1. Pt7Ag (space group R-3m): SevenNet-l3i5 (machine-learned potential) mean atomic volume 16 Å³ per atom
2. Ba3As2S8 (space group P-3m1), +0.75% equibiaxial strain in (0001): DFT (PBEsol) CBM effective mass 0.36 m₀
3. Cr8N (space group P4_2/mnm): DFT (r2SCAN) ΔH_f 0.2 eV atom⁻¹
4. Ti3Co3Si2Ge (space group P-6): DFT-LDA density of states within about 0.2 eV of the Fermi energy 0.781 states/eV per atom
5. Ir4Co3 (space group I4/mmm): DFT (PBEsol) (remark: doubtful) total magnetic moment per atom 0.6 μ_B/atom
6. BaTiSe3 (barium titanium selenide) (space group P3m1), [0001], [11-20] shear strain component = +3%: DFT (PBEsol) (remark: without LO-TO splitting) highest phonon wavenumber at q = 0 (without LO–TO splitting) 295 cm⁻¹
7. WV3Ta2 (space group R-3m), -2% equibiaxial strain in (11-20): DFT-LDA mean atomic volume 15 Å³ per atom
8. Pb3BeS4 (space group P-43m): DFT (PBEsol) (remark: doubtful: the cell is unstable against strain in DFT) elastic stiffness coefficient c11 53.50 GPa, elastic stiffness coefficient c12 45.11 GPa, elastic stiffness coefficient c44 -35.82 GPa
9. Y4BSeS2 (space group Imma), ordering with Imma symmetry, 46% of pairs unlike: r²SCAN+SOC (remark: doubtful: it includes the strain energy of another functional's geometry) ΔH_f -1.8 eV atom⁻¹
10. Mo3W2Ta4 (space group P-3m1): PET-OMAD-S (machine-learned potential) ΔH_f -0.1 eV atom⁻¹
11. GaNbZrC (space group P3m1), ordering with P3m1 symmetry, 33% of pairs unlike: SG4 (remark: doubtful: it includes the strain energy of another functional's geometry) ΔH_f -0.7 eV atom⁻¹
12. In3RbI4 (space group Cmmm): DFT (PBEsol) G_VRH 6.22 GPa, Young's modulus E in the Hill approximation 16.54 GPa, Poisson's ratio (Voigt–Reuss–Hill average) 0.329, polycrystalline longitudinal sound velocity 2.288 km s⁻¹, S-wave velocity of the polycrystalline material 1.156 km s⁻¹
13. CuGe2As3 (space group Cc), P = 1.5 GPa: DFT (r2SCAN) mean atomic volume 22 Å³ per atom
14. Ti3GeN2 (space group P63/mmc): WC density of states within about 0.4 eV of the Fermi energy 0.458 states/eV per atom
15. IrSc2Mg (space group P4/mmm), -0.5% equibiaxial strain in (110): DFT (r2SCAN) unit-cell parameter a 3.139 Å, lattice parameter c 8.265 Å, calculated density 6.248 g/cm³, mean nearest-neighbour (NN) spacing 2.857 Å, shortest center-to-vertex distance in the Ir coordination polyhedron 2.763 Å, maximum first-shell Ir–neighbour separation r_max 2.782 Å
16. kyanite (Al2SiO5) (space group P-1), -1.6% uniaxial strain along [100]: DFT (PBEsol) computed band-gap energy 5.6 eV [measured: unstrained Al2SiO5 (kyanite, P-1): band gap = 9.4 eV (300 K, normal-incidence specular reflectance)]
17. In6Rh4Sc3Zr3 (space group Amm2): MACE-MPA-0 (machine-learned potential) B_0 92 GPa
18. Y2Si2O7 (yttrium disilicate) (space group C2/m), in the La2Si2O7 lattice: hybrid DFT (HSE06) computed band-gap energy 5.8 eV
19. InGeSb (space group Cm): PET-MAD-S 1.6 (machine-learned potential) elastic Debye temperature θ_D 185.9 K
20. Y3FeAl5 (space group P-62m): DFT (PBEsol) (remark: not the ground state) ΔH_f -0.4 eV atom⁻¹
21. B2Al4As5P (space group P3m1): DFT (PBEsol) ΔH_f -0.1 eV atom⁻¹
22. SnCo2V (space group Fm-3m): DFT (r2SCAN) ΔH_f -0.1 eV atom⁻¹
23. Ir3P2 (space group P-4m2): DFT (r2SCAN) ΔH_f -0.4 eV atom⁻¹
24. Zn4Ir3 (space group R-3m): PET-OMat-S (machine-learned potential) frequency of the lowest Γ-point optical mode (negative values denote imaginary frequencies) 67.94 cm⁻¹